First-principles data

InGaZnO4 (amorphous), O atom (neighbours Ga at 1.82 Å (which has 4 O), Zn at 1.91 Å (4 O), Zn at 2.01 Å (4 O); 3.04 Å from the defect) at an O vacancy holding one H (charge +1; as H on metal; the missing O was bonded to 1 Ga and 3 Zn; nearest metals Zn at 1.8 Å, Zn at 1.9 Å, Zn at 2.6 Å, Ga at 3.0 Å and In at 3.4 Å) by r2SCAN ΔSCF (remark: not checked against measurements; a learned potential made the glass; without the cell's charged background, about 0.2 eV higher per unit of positive charge) => O 1s XPS binding energy shift vs. the mean over O atoms in the defect-free film -0.41 eV